orthorhombic RhCo2S4 (Imma) was studied in r2SCAN, where its bulk modulus B equals 106 GPa.

Within r2SCAN+rVV10, tetragonal Cu3AsTe4 (I-42m) is found to have a volume of 26.1 Å^3/atom.

Within r2SCAN, harmonic, hexagonal Pt8CaSrB2 (P6/mmm) is found to have a lowest zone-centre optical mode frequency calculated with r2SCAN (negative if imaginary) of 17 1/cm, a max. phonon frequency at q = 0 (r2SCAN, without NAC) of 594 1/cm, a minimum r2SCAN phonon frequency at cell-doubling zone-boundary points (negative if imaginary) of -33 1/cm, a r²SCAN minimum phonon frequency (negative if imaginary, otherwise set to 0) of -33 1/cm and a highest r2SCAN phonon frequency of 595 1/cm.

tetragonal lithium aluminate (LiAlO2) (P4_12_12) was studied in derived from diffusion Monte Carlo on cohesion (with LDA's fixed nodes) and from the RPA on formation and cohesion (on r2SCAN's orbitals), where its cohesive energy missed by the RPA equals 0.26 eV per atom.

tetragonal PdSrGe3 (I4mm) was studied in r2SCAN+rVV10, where its theoretical density equals 6.71 g/cm3, its E_compound − E_competing phases equals -23 meV atom⁻¹, its cohesive energy of the solid equals 4.30 eV per atom and its N(EF) equals 0.33 per eV per atom.

Within r2SCAN+rVV10, rhombohedral SrKCl3 (R-3) is found to have a G-modulus of 6 GPa and a Young's modulus of 16 GPa.

cubic Mn23Dy6 (Fm-3m) (u: 5.2, j: 0.71, double counting: fixed, bands: pbesol, kelvin: 562) was studied in PBEsol+DMFT at 562 K with U = 5.2 eV, J = 0.71 eV and a fixed double counting, paramagnetic (remark: 4f levels left out; 4f moments left out), where its DMFT-calculated electronic gap of the paramagnet equals 0.0 eV, its largest screened local moment along one axis from paramagnetic DMFT equals 3.31 μ_B and its largest DMFT instantaneous local moment m_inst along the spin quantisation axis equals 3.54 μ_B.

Within r2SCAN, the (10-2) facet of monoclinic Al3Fe6Mn (P2_1/m) is found to have a vacuum work function of 4.24 eV.

Within r2SCAN+DMFT at 600 K with a fixed double counting, paramagnetic, cubic Ti3HfC4 (Pm-3m) is found to have a DMFT-calculated electronic gap of the paramagnet of 0.0 eV, a mass enhancement m*/m from DFT+DMFT of 1.04, a γ per formula unit (DMFT) of 2.3 mJ/(mol K²), a largest DMFT instantaneous local moment m_inst along the spin quantisation axis of 1.47 μ_B and a largest screened local moment along one axis from paramagnetic DMFT of 0.02 μ_B.

Within r2SCAN, TbFeAl4 (Cmcm) (no spin) is found to have a volume of 17.1 Å^3/atom.

The (100) surface of Al2Se3 (Cc) was studied in r2SCAN (remark: may be polar), where its surface formation energy equals 0.48 J/m2.

rhombohedral GaCo5Mn4 (R-3m) was studied in r2SCAN, where its E_form equals -0.16 eV per atom.

NaCdAs (P4/nmm) was studied in r2SCAN, where its net magnetic moment μ equals 0.00 Bohr magnetons per atom.

tetragonal Co2CaAs2 (I4/mmm) was studied in r2SCAN, where its theoretical density equals 6.32 g/cm3, its E_compound − E_competing phases equals -3 meV atom⁻¹, its cohesive energy of the solid equals 4.04 eV per atom and its N(EF) equals 0.43 per eV per atom.

Ba2InOsO6 (Fm-3m) was studied in r2SCAN, where its bulk modulus B equals 161 GPa.

orthorhombic In2BaTe4 (Cccm) was studied in r2SCAN+rVV10, where its net magnetic moment μ equals 0.00 Bohr magnetons per atom.

nickelskutterudite (NiAs3) was studied in PBEsol+DMFT at 600 K with a fixed double counting, paramagnetic, where its DMFT-calculated electronic gap of the paramagnet equals 0.0 eV, its mass enhancement m*/m from DFT+DMFT equals 1.14, its γ per formula unit (DMFT) equals 6.8 mJ/(mol K²), its largest DMFT instantaneous local moment m_inst along the spin quantisation axis equals 1.03 μ_B and its largest screened local moment along one axis from paramagnetic DMFT equals 0.10 μ_B.

Within r2SCAN, Ga(SH)S (Pna21) is found to have a bulk modulus B of 18 GPa.

Within HSE06, tetragonal In2SbP (I-42d) is found to have a calculated direct band gap of 0.70 eV, a theoretical density of 5.30 g/cm3 and an E_compound − E_competing phases of 27 meV atom⁻¹.

Within r2SCAN, the (110) facet of FeB-type titanium monosilicide (Pnma) is found to have a surface formation energy of 1.91 J/m2.

Within HSE06, BaAs2P (C2/m) is found to have a calculated band gap of 0.91 eV.

triclinic PbAgF6 (P-1) was studied in r2SCAN, where its calculated band gap equals 1.03 eV.

Within r2SCAN, SrAuZn2Ge (I4mm) is found to have an E_form of -0.53 eV per atom.

Sr3MgTa2O9 (P-3m1) was studied in HSE06, where its calculated direct band gap equals 5.12 eV.